We ran SevenNet-l3i5 (machine-learned potential) on Mn2Mo2Fe (P4/m) (1/1 superlattice) and found that its shear modulus (Hill average) is 104.8 GPa, its Young's modulus (Hill average) is 271.4 GPa, its Poisson's ratio (Hill average) is 0.295, its longitudinal speed of sound in a polycrystal is 6.211 km/s, its transverse speed of sound in a polycrystal is 3.351 km/s and its elastic Debye temperature is 477.0 K.